PBEsol run on Cd6SnSiNF [F-43m] finished: ΔHf = 0.18 eV/atom
PBEsol run on CoPtPdNi [P2/m] finished: average volume per atom = 12.9 Å^3/atom
PET-OMat-S (machine-learned potential) run on chalcopyrite CdSnAs2 [I-42d], +3% biaxial strain in the (001) plane finished: average volume per atom = 30.4 Å^3/atom
r2SCAN+D3(BJ) run on NbMoWReSe8 [Pmm2] finished: density ρ = 8.028 g/cm³, mean nearest-neighbor separation = 2.524 Å, lattice parameter a = 3.362 Å, b-axis length = 12.66 Å, lattice parameter c = 5.784 Å, average of the 6 shortest interatomic distances from the Nb site = 2.569 Å
N12 run on Ta4ZrC4 [I4/m] finished: ΔHf = -0.76 eV/atom
r2SCAN run on Cr2Mn3Al [P4/mmm], at p = 10 GPa finished: lattice parameter a = 2.774 Å, lattice parameter c = 8.410 Å, density ρ = 7.588 g/cm³, mean nearest-neighbor separation = 2.369 Å, d_min(Cr–first shell) = 2.325 Å, d_max from Cr to its first coordination shell = 2.422 Å
PBEsol run on Ru4FeAl3 [P4/mmm], uniaxial strain ∥ [001]: -1.5% finished: net spin moment = 0.00 μ_B/atom
PBEsol run on Mn2B [I4/mcm], uniaxial strain ∥ [100]: -3% finished: density of states within about 0.2 eV of the Fermi energy = 0.820 states/eV per atom, strain energy per atom = 11.30 meV/atom, σ_uniaxial (tensile > 0) = -13.93 GPa